DFT results

DFT-PBE run on FeSi-type PtAl (remark: doubtful) finished: electronic density of states near the Fermi level (within about 0.2 eV) = 0.188 states/eV per atom
DFT (LDA) run on Ge2Ga2S5 in P-3m1, trigonal finished: electronic density of states near the Fermi level (within about 0.2 eV) = 0.108 states/eV per atom